First-principles data

Ba4SnGe3O12 in P1, ε_biax = -1% in the (001) plane | r2SCAN meta-GGA | electron effective mass: 0.55 m_e
HfVO4 in C2/m, ε_biax = +0.8% in the (001) plane | DFT (PBEsol) (remark: doubtful: the gap is so narrow that the bands may be inverted) | electron effective mass: 2.46 m_e
Pb4SnSe2Te3 in Imm2, ε_biax = +3% in the (010) plane | r2SCAN meta-GGA | electron effective mass: 0.17 m_e
Ca2PI in P3m1 | SCAN | electron effective mass: 0.78 m_e